First-principles data

Crystal	System	Functional	Remark	Oxygen-17 quadrupolar coupling C_Q [MHz]
amorphous InGaZnO4	O atom (bonded to 1 In, 1 Ga and 1 Zn at 1.95 to 2.03 Å), defect-free, quenched sample 2	r2SCAN with semicore states	such values missed their lab check; a learned potential made the glass; the sign means little, as η is near 1	-4.81